First-principles data

Within PET-OMat-S (machine-learned potential), SnSi11 (P3m1) (-2.25% biaxial strain in the (0001) plane) is found to have a volume per atom of 20.7 Å³ per atom.